## MgRuSi2O6 (C2/m)
DFT-PBEsol results
mean Si-site bond distance (CN = 5): 1.754 angstrom